Compound, Space group, Case, Method, Result
D019 Mn3Ge, -, "W-for-Ge substitution (WGe), 1 in 6", HSE12s, density of electronic states g(E) within roughly 0.4 eV on either side of the Fermi level 0.429 states/eV per atom; spin polarization near the Fermi level -40.02 %; net magnetic moment of the simulation cell (spin only) 70.74 μ_B; maximum spin magnetic moment on a single atom 4.144 μ_B
NbNi8, I4/mmm, "(100) surface, 15.0 Å film", BEEF-vdW, work function 4.96 eV